crystal & symmetry & system & theory & near-Fermi-level density of states (DOS, window half-width ≈ 0.2 eV) [states/eV per atom] \\
\hline
Ta5Al & C2/m & at 3 GPa & r2SCAN meta-GGA & 0.722 \\